Calculated properties

the reaction Ta(NH)* → TaN* + H* on N-terminated ε-TaN(10-11) was studied in harmonic transition-state theory on r2SCAN+rVV10//rev-vdW-DF2 (remark: the same calculation in rev-vdW-DF2 missed its lab check on barriers), where its log10 of the rate constant of the forward reaction in s⁻¹ at 200 °C equals 3.9, its log10 of the rate constant of the forward reaction in s⁻¹ at 300 °C equals 5.5, its log10 of the rate constant of the forward reaction in s⁻¹ at 400 °C equals 6.6 and its log10 of the backward rate constant in site⁻¹ s⁻¹ at 300 °C and unit coverages equals -2.4.

gaseous MoCl2(OEt) (name: dichloro(ethoxo)molybdenum) was studied in CCSD(T)//ωB97X-D3(BJ) (remark: not checked against measurements), where its IE_v equals 8.46 eV, its IE_ad equals 7.83 eV, its EA (vertical) equals 0.97 eV, its EA_adiab equals 1.70 eV and its VDE of the anion equals 2.63 eV.

Within scalar-relativistic CCSD(T), an isolated pair of neutral Ne and Fe atoms (lowest electronic state found, relative to the separate atoms) (remark: not checked against measurements) is found to have an energy relative to the separated atoms at R = 0.15 Å of 9015.9 eV, an energy relative to the separated atoms at R = 0.2 Å of 5120.6 eV, an energy relative to the separated atoms at R = 0.25 Å of 3197.6 eV, an energy relative to the separated atoms at R = 0.3 Å of 2152.4 eV, an energy relative to the separated atoms at R = 0.35 Å of 1500.2 eV and an energy relative to the separated atoms at R = 0.4 Å of 1030.2 eV.

an O₂_i molecule in a-In-Ga-Zn-O at an In:Ga:Zn atomic ratio of 4:1:1 (EF at the CBM, relative to O₂ gas) was studied in HISS (remark: a learned potential made the glass; not checked against measurements, and a related check on crystals missed; without dispersion), where its standard deviation of the energy of formation at charge 0 across sites neighbouring voids equals 0.31 eV, its standard deviation of the energy of formation at charge -1 across sites neighbouring voids equals 0.36 eV and its standard deviation of the energy of formation at charge -2 across sites neighbouring voids equals 0.35 eV.

Bi₄Cd₃Ba₂ [#64] (crystal structure from r2SCAN, cell edges a, c, b in order of increasing length) was studied in HSE06 + Boltzmann transport with a constant mean free path (remark: not checked against measurements; without dispersion, so weakly bound layers or chains may lie too far apart), where its orbital contribution to the transverse MR ratio (3-axis avg., B·λ = 100 T·nm) equals 3.9 %, its orbital contribution to the transverse MR ratio (3-axis avg., B·λ = 1000 T·nm) equals 96 %, its longitudinal orbital magnetoresistance Δρ/ρ at Bℓ = 100 T nm, averaged over three axes equals 2.3 % and its longitudinal orbital magnetoresistance Δρ/ρ at Bℓ = 1000 T nm, averaged over three axes equals 38 %.

Within rev-vdW-DF2, the reaction Rh(C2H5)F2* → Rh(C2H5)F* + F* on Al/Rh-terminated RhAl(110) (remark: this method missed its lab check) is found to have an activation energy from the adsorbed reactant of 0.45 eV.

bond scission in a free RhO(OH) molecule to form RhO and OH was studied in PBE0-D3(BJ)//ωB97X-D3(BJ) (remark: not checked against measurements), where its 0 K bond dissociation energy equals 3.04 eV.

Within DD-RSH-CAM, substitutional magnesium on the tantalum site in LiNbO3-type TaLiO₃ (remark: this charge state isn't settled) is found to have a nearest-neighbour Mg–O distance, charge state -3 of 2.05 Å and an off-centre displacement of the Mg atom at charge -3 of 0.10 Å.

Ti(N(CH₃)₂)2* on Al-terminated Al₃Ti(110) was studied in r2SCAN+rVV10//rev-vdW-DF2 (remark: the same calculation in rev-vdW-DF2 missed its lab check; may include the slab's own magnetism), where its ΔE_form (ref. Ti(s), CH₄(g), NH₃(g), H₂(g)) equals 1.43 eV.

oxygen vacancy (V_O) close to the interface between amorphous SiO₂ and amorphous InGaZnO₄ (2.2 Å into the amorphous InGaZnO4 from interface 2, total charge +2, reaction: H in the O vacancy + H on a nearby anion → the vacancy + H2) was studied in HISS (remark: one path at one site in one model; the reactants have a lower arrangement; not checked against measurements), where its forward energy barrier equals 1.23 eV and its energy of reaction (final minus initial state) equals 1.08 eV.

Within PBE0-D3(BJ)/SMD//B3LYP-D4, the wet-chemical oxidation of the Si-H bond in a SiH(SiH₃)₂-H cluster representing silicon by aqueous ClO⁻ (stepwise oxidation mechanism, 3 additional explicit waters, etchant concentration 1 mol/L) (remark: this method missed its lab check; the change with temperature is unreliable) is found to have a log10 of the Eyring rate constant per bond (s⁻¹) at 80 °C and 1 M etchant of -0.3.

A free-standing 1.82 nm thick (110) film of AlNi [#221] (9 atomic layers thick, top surface covered by an ordered nitrogen overlayer at 8.6 atoms nm⁻², T = 300 K, current ∥ [001]) was studied in RPBE on rescaled r2SCAN geometries (remark: not checked against measurements), where its ballistic-limit G/W (chemical potential shift Δμ = -0.2 eV) equals 19.4 G₀/nm, its ballistic-limit G/W (chemical potential shift Δμ = -0.1 eV) equals 18.4 G₀/nm, its ballistic-limit G/W (chemical potential shift Δμ = +0.1 eV) equals 17.9 G₀/nm and its ballistic-limit G/W (chemical potential shift Δμ = +0.2 eV) equals 17.8 G₀/nm.

Within transition-state theory on r2SCAN+rVV10, TiBr4 adsorbed on a full inhibitor layer of (dimethylamino)trimethylsilane (bound by SiMe3(NMe2) + H* → SiC3H9* + C2H7N; 0.7 per nm²) on methylated amorphous SiO₂ with 2.8 Si-CH₃/nm² and 1.4 OH/nm² (model of SiOCH) (1.45 nm² surface unit cell, gas-phase pressure of 10 Pa) (remark: not checked against measurements; one patch of a glass that a learned potential made; the slab may have a lower form; with estimated vibrations) is found to have a log10 θ_mol,eq (fractional, non-reactive) at 400 °C of -10.1.

Within r2SCAN-D4//ωB97X-D3(BJ), the gas-phase reaction Mo(N(CH3)2)4 + SiH3OH → Mo(N(CH3)2)3(OSiH3) + HN(CH3)2 (second reactant: a molecular model of a lone silanol, in its smallest model; surface modeled: silica) (remark: not checked against measurements) is found to have a ΔrH(298 K) of -26.3 kJ mol⁻¹.

Within transition-state theory on rev-vdW-DF2//r2SCAN+rVV10 (no better than guessing on published processes), the initial uptake of MoOCl4 with no inhibitor on bare Mo(110) versus 4H-SiC(0001), with one H on each top Si atom (precursor at 10 Pa) (remark: this method missed its lab check on sticking probabilities; first steps on ideal surfaces, not a film's selectivity; this approach missed its lab check on selectivity; uptake on Mo(110) may be too high) is found to have a log10 of the uptake rate on Mo(110) over that on H-terminated SiC (250 °C) of 16.7.

tetragonal (P42/nmc) ZrO2 with Ce on 6.25% of the cation sites (clamped to the polar phase's (111) plane at +2% biaxial strain, in its own lowest orientation, one quasi-random Zr30Ce2O64 cell) was studied in r2SCAN+rVV10, where its mean Born effective charge on Ce atoms equals 5.42 e, its mean Born effective charge on Zr atoms equals 5.43 e and its mean Born effective charge on O atoms equals -2.71 e.

Within LAK on r2SCAN geometries, an O atom (bonded to 2 Ga and 1 Zn at 1.82 to 1.99 Å) in amorphous InGaZnO_x (In/Ga/Zn molar ratio 2/2/1) (sample 2, generated by quenching, no defect introduced) (remark: such values missed their lab check; a learned potential made the glass) is found to have a NQCC C_Q for ¹⁷O of 4.87 MHz.

Si₀.₅Ge₀.₅(100)-(2×1), one H per dimer atom, with 1.6 H per nm² then replaced by F (cell area 1.23 nm²) was studied in RPBE//r2SCAN+rVV10 (remark: one random arrangement of the alloy; r2SCAN+rVV10 missed its lab check on level shifts), where its modification-induced vacuum level shift, measured against the potential deep inside the slab equals 0.32 eV.

A vacancy of C next to interstitial H in 4H-SiC [P63mc] (4H polytype, charge 0, spin 1/2, on the quasi-cubic site of C, about Cs symmetry, nucleus: Si with 1 H at 1.56 Å and 3 C at 1.86 to 1.88 Å, 3.26 Å from the atom with the most spin) was studied in HSE06 (remark: the isotropic part lacks core polarization), where its isotropic HFCC of ²⁹Si equals -158 MHz and its ²⁹Si anisotropic hyperfine parameter b (with A∥ = a + 2b) equals -22.5 MHz.

Rh₅Sc₃B₂ [#127] (after r2SCAN structural relaxation) was studied in PBEsol, where its ρλ along the a axis at constant λ equals 26.2 ×10⁻¹⁶ Ω m², its c-axis ρ₀λ figure of merit in the constant-mean-free-path approximation equals 9.99 ×10⁻¹⁶ Ω m² and its resistivity scaling figure of merit ρλ (constant-λ approximation, from orientation-averaged σ) equals 17.0 ×10⁻¹⁶ Ω m².

Within HSE06 on r2SCAN geometries, Al-substituted Si₃Ge (P-4m2, 3.12% of Ge atoms replaced, dopant density 3.8×10²⁰ cm⁻³) (ordered alloy, periodically repeated neutral dopants, lattice constants fixed at the undoped r2SCAN values, no SOC) (remark: this method missed its lab check) is found to have a computed doping-induced band gap change between the host-like band edges of -0.054 eV.

the hcp Ru(0001) / about 10 Å of melt-quenched Ta / hcp Ru(0001) junction (mean of 3 small samples, listed from the bottom up, close-packed rows parallel) was studied in r²SCAN (remark: this method missed its lab check; a learned potential made the glass; the parted faces rebuild; it has moments that may be an artifact), where its relaxed work of separation at the weakest rigid cut equals 4.29 J/m^2.

Within scalar-relativistic r2SCAN, a pair of neutral B and Al atoms in vacuum (unrestricted formalism, lowest electronic state obtained) is found to have a ⟨S²⟩ at 0.7 Å of 2.01, a ⟨S²⟩ at 0.8 Å of 2.01, a ⟨S²⟩ at 0.9 Å of 2.01, a ⟨S²⟩ at 1 Å of 2.01, a ⟨S²⟩ at 1.1 Å of 2.01 and a ⟨S²⟩ at 1.2 Å of 2.02.

The complex formed by a substitutional carbon atom and a cobalt interstitial in Si (charge 0, spin 1/2, about C2v symmetry, nucleus: Co with 9 Si at 2.34 to 2.66 Å, part of the defect and with the most spin) was studied in HSE06 (remark: transition-metal guests' couplings missed their lab check; the orbital term is left out, and may be large), where its smallest-magnitude principal value of the ⁵⁹Co hyperfine tensor equals -85.8 MHz, its intermediate-magnitude principal value of the ⁵⁹Co hyperfine tensor equals -99.7 MHz, its largest-magnitude ⁵⁹Co principal HFCC Aii equals -492 MHz and its core spin-polarization correction to the ⁵⁹Co isotropic hyperfine parameter a_iso equals -292 MHz.